Simulation summary

amorphous Si3N4 slab bearing 4.3 NH2 and 4.3 NH per square nanometer of surface, etch step (*N)3Si(NH2) + HF(g) + H2O(g) → (*N)3SiF + H2O(g) + NH3(g) (HF replacing NH2, with H2O as the proton's relay), at the Si that starts bonded to N at 1.73, N at 1.73, N at 1.79 and N at 1.79 Å, whose 1.73 Å bond breaks, 1.16 nm² cell by RPBE//r²SCAN+rVV10 (remark: not checked against measurements; its edge-sharing tetrahedra may be unusually reactive; one patch of a glass that a learned potential made; one site of one small amorphous model; the surface is metastable, as it has a lower form) → reaction energy (from the separated reactants to the separated products) -1.16 eV, reaction energy (from the separated reactants to the adsorbed products, before desorption) -1.35 eV, desorption energy of both gaseous products 0.19 eV
*CH3NHCHC → *CH2NHCHC + *H over Ni(111) by r²SCAN+rVV10//rev-vdW-DF2 (remark: not checked against measurements) → reaction energy (each species adsorbed separately) 0.37 eV
hydrogenated amorphous silicon carbide (SiC:H) with 42% H (modelled as Si40C44H60), reaction Si-CH3 + HCl → Si-Cl + CH4 of one molecule with one Si-CH3 bond, at one 1.89 Å bond picked as typical, with the attacked Si bonded to 4 C, and the leaving C to 3 H and 1 Si at angles of 111°, 111° and 112° to the bond by PBE0-D3(BJ) on r²SCAN+rVV10 geometries (remark: the same calculation in r2SCAN+rVV10 missed its lab check on reaction energies; the glass is a bond-switching model) → reaction energy (from the free gas and the empty glass, with the by-product removed to the gas, negative if favourable) -1.25 eV
Si(100)-(2×1), with one F on each dimer atom, etch step (*Si)2(*SiF)Si• + Br2(g) → (*Si)2(*SiF)SiBr + Br(g) (the dangling bond taking Br from Br2), 1.18 nm² cell by rev-vdW-DF2//r²SCAN+rVV10 (remark: not checked against measurements; other bonds change too; without the halogen atom's spin-orbit coupling) → reaction energy (from the separated reactants to the separated products) -1.20 eV, reaction energy (from the separated reactants to the adsorbed products, before desorption) -2.90 eV
amorphous Al2O3 with 7.2 OH per nm², reaction [C2H2N3]* + Mo(CO)6 → [C2H2N3]Mo(CO)5* + CO at a full inhibitor layer of 1,2,4-triazole (bound by triazole + OH* → C2H2N3* + H2O; 2.7 per nm²), less one molecule per cell,, 1.11 nm² cell by rev-vdW-DF2//r²SCAN+rVV10 (remark: not checked against measurements; one patch of a glass that a learned potential made; the separated products may be too high; the slab has a lower form) → reaction energy (from the separated reactants to the separated products) 0.28 eV
reaction Ti(Cp)* → Ti(cyclo[CCHCHCHCH])* + H* on Si/Ti-terminated C54-TiSi2(131) (axes a < b < c) by rev-vdW-DF2 (remark: this method puts whole depositions too far uphill) → reaction energy (each species adsorbed separately) 0.33 eV
the reaction cyclo[C(C(CH2)(CH3))CHCHC(CH3)CHCH]* + O* → cyclo[C(C(CH2)2)CHCHC(CH3)CHCH]* + OH* on Ru(10-15) by r²SCAN+rVV10//rev-vdW-DF2 (remark: not checked against measurements) → reaction energy (each species adsorbed separately) -0.04 eV
decomposition of adsorbed Mo(C2H5)Cl3 to adsorbed MoCl3 and adsorbed C2H5 on the Mo(110) surface by r²SCAN+rVV10//rev-vdW-DF2 (remark: this method puts whole depositions too far uphill; a bond is so stretched that an adsorbate may be little more than its pieces) → reaction energy (each species adsorbed separately) 0.16 eV
*CH3C(O)CHCHCHCH → *CH3C(O)CHCHCHC + *H over Rh(211) by rev-vdW-DF2 (remark: not checked against measurements) → reaction energy (each species adsorbed separately) -0.60 eV
clean Si(001)-2×1, strained by −3.0% in its plane, reaction Al (adatom) + Si (top layer) → Al (top layer) + Si (adatom) (an adatom's exchange into the top layer), 2.22 nm² cell by rev-vdW-DF2//r²SCAN+rVV10 (remark: not checked against measurements) → reaction energy 0.34 eV
hydroxylated monoclinic ZrO2(-111), with 4.5 bridging OH per nm², reaction C4H12NOSi* + H2 → C4H13NOSi + H* at a full inhibitor layer of bis(dimethylamino)dimethylsilane (bound by SiMe2(NMe2)2 + H* → SiC4H12N* + C2H7N; 2.3 per nm²), 1.33 nm² cell by optB88-vdW//r²SCAN+rVV10 (remark: r2SCAN+rVV10 missed its lab check on layers' densities and losses; other bonds change too) → reaction energy (from the separated reactants to the separated products) 2.92 eV, desorption energy of the gaseous product 1.42 eV
the reaction Al(N(CH3)2)3Cl* → Al(N(CH3)2)2Cl* + N(CH3)2* on Al/Rh-terminated RhAl(110) by r²SCAN+rVV10//rev-vdW-DF2 (remark: this method puts whole depositions too far uphill) → reaction energy (each species adsorbed separately) -0.34 eV